Computed values

We ran PET-OMat-S (machine-learned potential) on tetragonal Pd3Al intermetallic (No. 127) and found that its isotropic shear modulus μ (Hill approximation) is 53.74 GPa, its modulus of elasticity (Hill average) is 144.7 GPa, its elastic modulus C11 is 252.2 GPa, its elastic modulus C12 is 85.57 GPa, its elastic modulus C13 is 129.8 GPa and its elastic modulus C33 is 223.1 GPa.